{"compound": "calcium cobalt iron fluoride CaCoFeF6", "space_group": "P42nm", "method": "r2SCAN+U", "one-dimensional r.m.s. amplitude of vibration of calcium atoms at 0 K [Å]": 0.049, "one-dimensional r.m.s. amplitude of vibration of cobalt atoms at 0 K [Å]": 0.043, "one-dimensional r.m.s. amplitude of vibration of iron atoms at 0 K [Å]": 0.044, "one-dimensional r.m.s. amplitude of vibration of fluorine atoms at 0 K [Å]": 0.068}